| Compound | Space group | Case | Functional | Result |
|---|---|---|---|---|
| CuLiPd2 | Fm-3m, cubic | - | DFT-PBE | volume per atom 13.5 Å³ per atom |
| fluorite-type cobalt disilicide | - | gold-on-cobalt substitution, 1/8 substitution | DFT-PBEsol | DOS within ~0.4 eV of E_F 0.277 states/eV per atom |